Calculated properties

Within DFT (PBEsol), the neutral point defect V_Mo (site 3 of 4) in rhombohedral Mo₄C₃ in R3m (28-atom simulation cell) is found to have a density of states within about 0.4 eV of the Fermi level of 0.573 states/eV per atom.
Within hybrid DFT (HSE06), the (10-10) surface of Hf5In in P-62m (18.8 Å film) is found to have a density of states within about 0.2 eV of the Fermi level of 0.582 states/eV per atom.
the tetragonal Mo₅Ta₃(100) surface in I4mm (4.5 Å thin film) was studied in DFT (PBEsol), where its work function equals 4.56 eV.
The point defect Br_O (3-fold site) in o-hafnium(IV) oxide in Pca2₁ (sublattice concentration 1/16) was studied in WC, where its net spin moment of the cell equals 1 μB and its largest spin moment on one atom equals 0.181 μB.